{"compound": "the gas-phase dissociation Ni(CO)2(NCMe)⁺ → Ni(CO)(NCMe)⁺ + CO", "system": "NCMe: acetonitrile", "method": "ωB97M-V//ωB97X-D3(BJ)", "remark": "not checked against measurements; far from the other functionals; the double hybrid and the other functionals disagree", "E_diss at 0 K [eV]": 0.83}
{"compound": "gas-phase O2CH elimination from TaCl4(O2CH)⁻ yielding TaCl4⁻", "method": "ωB97M-V//ωB97X-D3(BJ)", "remark": "not checked against measurements; a ground state's spin is unsure", "E_diss at 0 K [eV]": 4.92}
{"compound": "the gas-phase dissociation FeF2(CO)⁻ → FeF(CO)⁻ + F", "method": "ωB97M-V//ωB97X-D3(BJ)", "remark": "not checked against measurements; spin-contaminated", "E_diss at 0 K [eV]": 5.24}
{"compound": "AsHBr2⁺ → AsBr2⁺ + H (gas phase)", "method": "ωB97M-V//ωB97X-D3(BJ)", "remark": "not checked against measurements", "E_diss at 0 K [eV]": 1.48}
{"compound": "gas-phase fragmentation [Fe(CO)3(OH2)]⁺ → [Fe(CO)2(OH2)]⁺ + CO", "method": "ωB97M-V//ωB97X-D3(BJ)", "remark": "not checked against measurements; a ground state's spin is unsure", "E_diss at 0 K [eV]": 0.97}
{"compound": "gas-phase dissociation GaMe2(iPr)⁺ → GaMe2 + iPr⁺", "method": "ωB97M-V//ωB97X-D3(BJ)", "remark": "not checked against measurements", "E_diss at 0 K [eV]": 2.33}
{"compound": "the gas-phase dissociation Ge(CH2Ph)Cl3⁺ → Ge(CH2Ph)Cl2 + Cl⁺", "method": "ωB97M-V//ωB97X-D3(BJ)", "remark": "not checked against measurements", "E_diss at 0 K [eV]": 8.24}
{"compound": "gas-phase fragmentation [Sc(SH)3]⁺ → [Sc(SH)2]⁺ + SH", "method": "ωB97M-V//ωB97X-D3(BJ)", "remark": "not checked against measurements", "E_diss at 0 K [eV]": 1.58}
{"compound": "gas-phase dissociation InMe(iBu)⁻ → InMe⁻ + iBu", "method": "ωB97M-V//ωB97X-D3(BJ)", "remark": "not checked against measurements", "E_diss at 0 K [eV]": 2.18}
{"compound": "gas-phase dissociation Sn(tBu)(NMe2)⁺ → Sn(NMe2) + tBu⁺", "method": "ωB97M-V//ωB97X-D3(BJ)", "remark": "not checked against measurements", "E_diss at 0 K [eV]": 1.52}
{"compound": "the gas-phase dissociation WO2Me2⁺ → WO2Me⁺ + CH3", "method": "ωB97M-V//ωB97X-D3(BJ)", "remark": "not checked against measurements", "E_diss at 0 K [eV]": 1.67}
{"compound": "SI2⁻(g) → SI(g) + I⁻(g)", "method": "ωB97M-V//ωB97X-D3(BJ)", "remark": "not checked against measurements", "E_diss at 0 K [eV]": 0.78}
{"compound": "gas-phase dissociation Cu(NMe2)⁻ → Cu⁻ + NMe2", "method": "ωB97M-V//ωB97X-D3(BJ)", "remark": "not checked against measurements", "E_diss at 0 K [eV]": 1.57}
{"compound": "gas-phase dissociation MoO(OMe)⁻ → Mo(OMe) + O⁻", "method": "ωB97M-V//ωB97X-D3(BJ)", "remark": "not checked against measurements; unsure, as CCSD(T) disagrees", "E_diss at 0 K [eV]": 6.19}
{"compound": "gas-phase dissociation RuCp(allyl)⁺ → Ru(allyl)⁺ + Cp", "method": "ωB97M-V//ωB97X-D3(BJ)", "remark": "not checked against measurements", "E_diss at 0 K [eV]": 4.12}
{"compound": "gas-phase dissociation PH2(SMe)⁻ → PH(SMe) + H⁻", "method": "ωB97M-V//ωB97X-D3(BJ)", "remark": "not checked against measurements; the ion is at best metastable", "E_diss at 0 K [eV]": 2.17}